{"compound": "RhTeBr", "space_group": "C2/m", "method": "DSH", "calculated band gap [eV]": 1.57}
{"compound": "Ti3VN4", "space_group": "Cmmm", "method": "GFN1-xTB (tight binding)", "volume [Å³/atom]": 8.5}
{"compound": "Sb2TeO6", "space_group": "Aea2", "method": "MACE-MPA-0+D3(BJ) (machine-learned potential)", "energy of formation [eV/atom]": -1.39}
{"compound": "HgPb2SeTe2", "space_group": "Imm2", "method": "vdW-DF-cx", "density of states within about 0.2 eV of the Fermi level [states/eV per atom]": 0.277}
{"compound": "SnPbSe2", "space_group": "P4/mmm", "method": "r2SCAN meta-GGA", "volume [Å³/atom]": 28.4}
{"compound": "Pb2Mg2SnSe5", "space_group": "R3m", "method": "PET-MAD-S 1.6 (machine-learned potential)", "elastic constant C44 [GPa]": 36.86, "Poisson's ratio (Hill average)": 0.276, "longitudinal speed of sound in a polycrystal [km/s]": 3.809, "transverse speed of sound in a polycrystal [km/s]": 2.118, "elastic Debye temperature [K]": 238.8}
{"compound": "InWCa2O6", "space_group": "Fm-3m", "method": "LAK", "calculated band gap [eV]": 0.00}
{"compound": "InKO2", "space_group": "R-3m", "method": "DFT-LDA", "remark": "doubtful: the cell is unstable against strain in DFT", "elastic constant C11 [GPa]": 148.3, "elastic constant C12 [GPa]": 52.09, "elastic constant C13 [GPa]": 34.96, "elastic constant C33 [GPa]": 269.5, "elastic constant C44 [GPa]": -45.68}
{"compound": "Bi2RuKO6", "space_group": "R3", "method": "HSE06 hybrid DFT", "largest spin moment on one atom [μB]": 2.052}
{"compound": "In2Sc3BN6", "space_group": "Pm", "method": "DFT (PBEsol)", "remark": "doubtful", "mean electron mass [m_e]": 0.65}
{"compound": "Cr2Sr2O5", "space_group": "Pmmm", "method": "DFT-LDA", "remark": "doubtful: it includes the strain energy of another functional's geometry", "energy of formation [eV/atom]": -2.71}
{"compound": "AlCo4B", "space_group": "I422", "system": "spins parallel", "method": "DFT-LDA", "net moment [μB/atom]": 0.62}
{"compound": "PtSnHfTe6", "space_group": "P3m1", "method": "HSE06+D3(BJ)", "remark": "doubtful: it includes the strain energy of another functional's geometry", "energy of formation [eV/atom]": -0.51}
{"compound": "BaP2O4H4", "space_group": "Ccce", "method": "rev-vdW-DF2", "hole mass (harmonic mean over directions) [m_e]": 1.508}
{"compound": "Pt2Rh3Co2", "space_group": "C2/m", "method": "AM05", "remark": "doubtful: it includes the strain energy of another functional's geometry", "energy of formation [eV/atom]": 0.01}
{"compound": "MoCu3RuNi3", "space_group": "Amm2", "method": "r2SCAN meta-GGA", "net moment [μB/atom]": 0.29}
{"compound": "LaFe2Ge", "space_group": "P63/mmc", "method": "r2SCAN meta-GGA", "bulk modulus [GPa]": 81}
{"compound": "WCdSe4", "space_group": "P2/c", "method": "DFT-LDA", "remark": "doubtful: it includes the strain energy of another functional's geometry", "energy of formation [eV/atom]": -0.19}
{"compound": "Sn3Nb5C", "space_group": "P6_3/mcm", "method": "SevenNet-0 (machine-learned potential)", "shear modulus (Hill average) [GPa]": 22.61, "Young's modulus (Hill average) [GPa]": 63.95, "elastic constant C11 [GPa]": 152.1, "elastic constant C12 [GPa]": 132.2, "elastic constant C13 [GPa]": 95.70, "elastic constant C33 [GPa]": 171.1}
{"compound": "Al", "space_group": "Fm-3m", "system": "+2.25% shear strain between [001] and [110]", "method": "DFT (PBEsol)", "density of states within about 0.2 eV of the Fermi level [states/eV per atom]": 0.385, "mean Fermi velocity [10⁵ m/s]": 14.80, "energy relative to the unstrained cell [meV/atom]": 1.208, "shear stress [GPa]": 1.134}
{"compound": "MnWCaP2", "space_group": "I-4m2", "system": "+2% uniaxial strain along [100]", "method": "r2SCAN meta-GGA", "remark": "doubtful", "energy relative to the unstrained cell [meV/atom]": 1.360, "uniaxial stress, positive in tension [GPa]": 1.126}
{"compound": "WNb3Ta4", "space_group": "P4/mmm", "system": "+0.8% uniaxial strain along [100]", "method": "PET-MAD-S 1.6 (machine-learned potential)", "volume [Å³/atom]": 17.9}
{"compound": "Mn5V3", "space_group": "Cmmm", "method": "r2SCAN meta-GGA", "remark": "doubtful", "energy of formation [eV/atom]": -0.18}
{"compound": "SnHgCu2Te4", "space_group": "I-42m", "experiment": "a = 6.162 Å (tetragonal), density 6.76 g/cm³ (stannite, 300 K, X-ray)", "method": "r2SCAN meta-GGA", "lattice constant a [Å]": 6.260, "lattice constant c [Å]": 12.37, "density [g/cm³]": 6.558, "mean distance to the nearest neighbour [Å]": 2.644, "shortest distance from Cu to its first shell of neighbours [Å]": 2.582, "longest distance from Cu to its first shell of neighbours [Å]": 2.582}